Q: What does LAK on r2SCAN geometries give for a Ga atom (neighbours O at 1.81, 1.87 and 1.87 Å; H at 1.61 Å; nearest metal Zn at 3.03 Å; 1.61 Å from the defect) at an O vacancy holding one H (charge -1; as H on metal; the missing O was bonded to 2 Ga and 1 Zn; nearest metals Zn at 1.7 Å, Ga at 1.7 Å, Ga at 2.9 Å, Ga at 3.5 Å and In at 3.8 Å) in low-density a-InGaZnO₄ model with ρ = 4.75 g·cm⁻³ (remark: such values missed their lab check; a learned potential made the glass; metals trap two of the electrons, and in HSE06 such forms are almost never as stable as charge +1)?
A: The ⁷¹Ga QCC (C_Q) is 10.8 MHz and the electric field gradient asymmetry parameter is 0.82.